Compound	Space group	Case	Theory	Remark	Quadrupole interaction constant eQV_zz/h for zirconium-91 [MHz]	Voronoi spin population of the atom [electrons]
monoclinic zirconia	No. 14	substitutional indium on the zirconium site, charge 0, spin 1/2, about C1 symmetry, nucleus: Zr with 7 O at 2.09 to 2.20 Å, 2.09 Å from the atom with the most spin	PBEsol on HSE06 geometries	a lower, rearranged state exists	-34.1	-0.014